crystal  symmetry  case  functional  remark  magnetization M [μB per atom]  experiment
Co3Ge  Pm-3m  -  r²SCAN  doubtful: the cells may be in different spin or electronic states, so their differences needn't come from the stated change  1.21  -
orthorhombic CrRh5  Cmmm, no. 65  -  LDA  -  0.09  -
trigonal BeMn3Te4  P3m1, no. 156  -  GGA-PBEsol  not the ground state  1.83  -
orthorhombic ScV3O4Cl4  Fmm2, no. 42  -  HSE12  -  0.50  -
tetragonal Sr2MnO4  I4/mmm, no. 139  ε_biax = +2.4% in the (100) plane, all other strains zero  HSE  not the ground state  0.43  -
tetragonal Mg4Mn4Si3Ge  I4mm, no. 107  -  TM  not the ground state; doubtful: the cell isn't fully relaxed  0.66  -
monoclinic Co3Ni2  C2/m, no. 12  -  LDA  -  1.21  Co0.6Ni0.4 (alloy, Fm-3m): saturation moment per atom 1.33 μB
trigonal Eu2O2Se  P-3m1, no. 164  -  PBEsol+U  -  2.40  -
tetragonal Nb2Mn  I4/mcm, no. 140  -  HSE  -  0.54  -
orthorhombic FeGa  Cmcm, no. 63  -  r2SCAN+rVV10  not the ground state  1.15  -
tetragonal TaCo3  I4/mmm, no. 139  -  r2SCAN+rVV10  -  0.73  -
cubic MnCoNiTl  F-43m, no. 216  -  LDA  -  1.17  -